Within PBE+U, cubic perovskite cesium cadmium fluoride is found to have a bulk modulus of 54 GPa. Measurements on CsCdF3 (Pm-3m) find a bulk modulus of 63.31 GPa (perovskite (cubic), 298 K, adiabatic, ultrasonic pulse).
Within PET-OMat-S (machine-learned potential), Si3Sb4 (P63/m) is found to have a bulk modulus of 34 GPa.
Ca$_{3}$Ag$_{3}$As$_{2}$P (P-62c, hexagonal) was studied in PET-OMat-S+D3(BJ) (machine-learned potential), where its bulk modulus equals 70 GPa.
pyrite-type palladium diselenide was studied in SevenNet-0 (machine-learned potential), where its bulk modulus equals 73 GPa.